When the reaction O-H* + Si(NMe2)4 → O-Si(NMe2)3* + HNMe2 (first ligand exchange) on hydroxylated Al$_{2}$O$_{3}$(0001) of the α phase, with 15.3 bridging OH groups per nm² (A$_{cell}$ = 1.37 nm²) is calculated with rev-vdW-DF2//r2SCAN+rVV10 (remark: r2SCAN+rVV10 missed its lab check on barriers), the activation energy from the adsorbed state is 2.48 eV, the saddle-point energy relative to the reactant asymptote is 1.70 eV, the reverse activation energy relative to the adsorbed products is 2.57 eV and the overall kinetic barrier (largest E$_{later}$ − E$_{earlier}$ over all pairs of states, counting desorption) is 2.48 eV.